neutral Ru atom interacting with a neutral Te atom in vacuum, lowest electronic state found, relative to the separate atoms | scalar-relativistic PBE0 (remark: not checked against measurements) | energy relative to the separated atoms at R = 0.8 Å 637.5 eV | energy relative to the separated atoms at R = 0.9 Å 402.1 eV | energy relative to the separated atoms at R = 1 Å 260.3 eV | energy relative to the separated atoms at R = 1.1 Å 170.1 eV | energy relative to the separated atoms at R = 1.2 Å 110.6 eV | energy relative to the separated atoms at R = 1.3 Å 71.71 eV
neutral F atom interacting with a neutral Ir atom in vacuum, lowest electronic state found, relative to the separate atoms | scalar-relativistic CCSD(T) (remark: not checked against measurements; lacks spin-orbit coupling, which matters here) | energy relative to the separated atoms at R = 1.4 Å 2.339 eV | energy relative to the separated atoms at R = 1.5 Å -0.924 eV | energy relative to the separated atoms at R = 1.6 Å -2.593 eV
an isolated pair of neutral C and Mo atoms, lowest electronic state found, relative to the separate atoms | scalar-relativistic PBE0 (remark: not checked against measurements) | energy relative to the separated atoms at R = 0.4 Å 1001.5 eV | energy relative to the separated atoms at R = 0.45 Å 723.9 eV | energy relative to the separated atoms at R = 0.5 Å 536.6 eV | energy relative to the separated atoms at R = 0.6 Å 308.9 eV | energy relative to the separated atoms at R = 0.7 Å 179.9 eV | energy relative to the separated atoms at R = 0.8 Å 104.0 eV
neutral O atom interacting with a neutral Sr atom in vacuum, lowest electronic state found, relative to the separate atoms | scalar-relativistic MP2 (remark: not checked against measurements) | energy relative to the separated atoms at R = 1.6 Å -2.769 eV